First-principles data

When an ordered monolayer of the phosphonic acid C6H7O3P (R-PO(OH)2 → RPO3H* + ½ H2, R = phenyl) on bare Au(111) (3.92 molecules per nm², 2 per cell) is calculated with rev-vdW-DF2 (remark: this kind of calculation missed its lab check; such tilts were far too large; without the herringbone reconstruction), the mean tilt of the tails from the surface normal is 14 degrees.

When the gas-phase reaction TaEt5 + H2S → TaEt4(SH) + C2H6 is calculated with r2SCAN-D4//PBE0-D3(BJ) (remark: not checked against measurements; the barrier from the reactants' complex may be much higher), the activation enthalpy at 298 K (one step, from separated reactants) is 15.9 kJ/mol.

When an unsupported 0.77-nm-thick nanosheet with (100) faces, made of iridium (Ir) (Fm3̄m, #225) (4 atomic layers thick, top surface covered by an ordered nitrogen overlayer at 6.7 atoms nm⁻²) is calculated with RPBE on rescaled r2SCAN geometries, the density of states at the Fermi level (per atom of the conductor) is 1.05 states/(eV atom).

When wurtzite Al0.67Sc0.33N with Ti on 12.5% of the cation sites and compensating vacancies on 4.17% of the cation sites (stress-free, one quasi-random Al24Sc16Ti6N48 cell, uniform polarization reversal through the layered hexagonal structure) is calculated with r2SCAN+rVV10 (remark: this method missed its lab check; real films switch at far lower fields), the intrinsic coercive field from the path's steepest slope (forward) is 4.4 MV/cm and the intrinsic coercive field from the path's steepest slope (backward) is 3.7 MV/cm.

When the aqueous cleavage of the Si-N bond of SiH(NH2)2-NHSiH3 (a cluster model of hydrogen-rich nitride or polysilazane) by water (helped by H3PO4) (3 further explicit waters, etchant at 1 mol/L, an alternative to the lowest path found, associative path) is calculated with LC-ωPBE-D3(BJ)/SMD//B3LYP-D4 (remark: this method missed its lab check; rough, as a constrained structure stands in for a saddle; ωB97M-V's Si-N barriers are far below those from measured etch rates), the Gibbs energy barrier at 25 °C (largest rise from the reactants or any minimum reached first) is 43.2 kJ/mol.

When a shorted capacitor of wurtzite Al0.67Sc0.33N (0001) between B-ended TiB2(0001) electrodes (8 cation planes thick, ordered alloy with zigzag chains of the rarer cation, AlB2-type TiB2 strained to fit the film, abrupt single-domain model) is calculated with r2SCAN+rVV10 (remark: not checked against measurements; the electrode is strained by up to 6.8%; an electrode reconstructed), the out-of-plane polarization in the film's middle as a share of the bulk's is 108 %.

When the surface reaction Co(CH₃N(CH₃)CH₂CHN(CH₃)CH₃)(ads) → Co(ads) + CH₃N(CH₃)CH₂CHN(CH₃)CH₃(ads) on CoAl(110), Al/Co-terminated is calculated with harmonic transition-state theory on rev-vdW-DF2 (remark: this method missed its lab check on barriers), the log10 of the forward rate constant in s⁻¹ (200 °C) is -1.9, the log10 of the forward rate constant in s⁻¹ (300 °C) is 0.5 and the log10 of the forward rate constant in s⁻¹ (400 °C) is 2.2.

When SiH2(NHtBu)2 adsorbed on bare Co(0001) (coverage 0.68 per nm², reacted: split into SiC8H21N2 (on Co) and H (on Co), 1 Si-H bond opened) is calculated with vdW-DF2 (remark: the same calculation in r2SCAN+rVV10 missed its lab check; other products may be lower), the reactive adsorption energy from the gas (negative if exothermic) is -1.30 eV.

We ran binary-encounter-Bethe (BEB) theory on Hartree-Fock orbitals with an ωB97M-V threshold on gaseous Al(iPr)2 (name: diisopropylaluminium) (remark: not checked against measurements) and found that its electron-impact ionization rate coefficient (Maxwellian electrons, kT = 2 eV) is 1.3e-15 m³/s, its electron-impact ionization rate coefficient (Maxwellian electrons, kT = 3 eV) is 6.6e-15 m³/s, its electron-impact ionization rate coefficient (Maxwellian electrons, kT = 5 eV) is 3.3e-14 m³/s and its electron-impact ionization rate coefficient (Maxwellian electrons, kT = 10 eV) is 1.5e-13 m³/s.

We ran PBEsol on Cu/Cu(100), single adatom at a close-packed step with alternating Cu and Ti edge atoms (remark: the same calculation in r2SCAN+rVV10 missed its lab check on barriers; the added element's arrangement is assumed) and found that its hopping barrier on the upper terrace is 0.673 eV, its hopping barrier along the step's foot is 0.430 eV, its barrier for descending the step by a hop, from its upper edge is 0.771 eV, its Ehrlich-Schwoebel barrier by a hop (descent saddle less terrace saddle) is -0.005 eV, its barrier for descending the step by exchange, from its upper edge is 0.315 eV and its Ehrlich-Schwoebel barrier by exchange (descent saddle less terrace saddle) is -0.460 eV.

We ran r2SCAN+rVV10 on MoCl5 adsorbed on a full inhibitor layer of octylphosphonic acid (bound by OctPO3H2 + NH2* → PC8H18O3* + NH3; 4.3 per nm²), less one molecule per cell, on a-Si₃N₄ with an areal density of 4.3 per nm² for NH₂ and 4.3 per nm² for NH (1.16 nm² periodic slab model) (remark: not checked against measurements; one patch of a glass that a learned potential made; the reference layer relaxed to a lower form; the slab has a lower form) and found that its molecular adsorption energy (negative if bound) is -0.51 eV.

We ran RPBE ΔSCF on r2SCAN+rVV10 geometries on a Si atom (bonded to 3 N, and to 2 Rh of the surface) of intact adsorbed SiH(NMe2)3 on uncovered (111) face of rhodium (surface concentration Γ = 1.01 nm⁻²) (remark: not checked against measurements; partly dissociated, with a bond stretched by over 18%; at best metastable, as a reacted form is lower) and found that its core-level Si 2p3/2 binding-energy shift (relative to Si bonded to H and 3 N in gaseous SiH(NMe2)3, after adding the adsorbate-free surface's work function) is -0.73 eV.